[MACE-MPA-0+D3(BJ) (machine-learned potential)] (010)-oriented alpha-ScHO2 surface, 6.5-Å-thick slab: surface energy γ = 1.54 J m⁻²
[DFT-PBEsol] PtPdGeSi (Pmn21), (100) surface, 3.6 Å film: electronic density of states near the Fermi level (within about 0.2 eV) = 0.569 states/eV per atom
[PET-OMAD-S (machine-learned potential)] Cu2AsBr (P3m1), (11-20) surface, 5.3 Å film: surface energy γ = 0.04 J m⁻²
[vdW-DF2] tantalum niobium nitride Ta5NbN6 (P-62m, hexagonal), C_N (next to 1 Nb and 4 Ta), x_C = 16.7%: electronic density of states near the Fermi level (within about 0.4 eV) = 0.127 states/eV per atom
[DFT-HSE06] magnesium cadmium oxide MgCd3O4 (Cm, monoclinic), (010) facet, 8.9-Å-thick slab: electron affinity (EA) = 4.36 eV
[PBEsol+D3] Sb4Se5S (Cm, monoclinic): heat of formation = -0.30 eV/atom
[PBE+rVV10L] HfSTe (P3m1, trigonal): electronic density of states near the Fermi level (within about 0.2 eV) = 0.230 states/eV per atom, Fermi velocity averaged over the Fermi surface = 3.913 10⁵ m/s
[rVV10] SnGeBi2Sb2S8 (R3m, rhombohedral): crystal density = 5.205 g/cm3, mean nearest-neighbor separation = 2.773 Å, a-axis lattice constant = 4.027 Å, cell length c = 75.61 Å, mean interatomic distance between tin and its 6 nearest neighbouring atoms = 2.898 Å, mean interatomic distance between germanium and its 6 nearest neighbouring atoms = 2.779 Å
[PET-OMat-S (machine-learned potential)] SnS (tin monosulfide) (Pnma, orthorhombic), (010) facet, 6.0-Å-thick slab: surface energy γ = 0.41 J m⁻²
[revPBE] Al3BN4, sheet: maximum zone-centre phonon frequency ω_max of the modelled cell = 1029 cm-1
[HSE06@PBE] Mo2S3Se (Cm, monoclinic), sheet, layer number N = 1 (remark: doubtful): electron affinity (EA) = 3.85 eV
[r²SCAN+D3(BJ)] hafnium titanium sulfide Hf2TiS6 (C2/m, monoclinic): a-axis lattice constant = 13.14 Å, b-axis length = 3.557 Å, cell length c = 8.451 Å, crystal density = 5.209 g/cm3, mean nearest-neighbor separation = 2.473 Å, conventional unit-cell parameter β = 105.4 deg